According to r2SCAN+rVV10, a surface Mo atom (bonded to O, H and 10 Mo; 1.2 Å below the adsorbate-free surface's top heavy atom; one of 5 alike) beside reacted trisilylamine (split into H6NSi3 (on Mo and O) and 3 × H (on Mo)) on Mo(110)-(2×1) with 0.5 ML of O in threefold hollow sites (adsorption density 0.89 nm⁻²) (remark: other products may be lower) has a bond length d(Mo-O) of 2.03 Å, a bond length d(Mo-H) of 2.07 Å, a smallest bond length d(Mo–Mo) of 2.62 Å and a largest bonded Mo–Mo distance of 3.23 Å.